Simulation summary

Calculations on crystalline TiV/a-ZrO2, with 2 O/nm² at the interface with r²SCAN (remark: a learned potential made the glass; this method failed its lab check) yield an effective work function of 3.713 eV.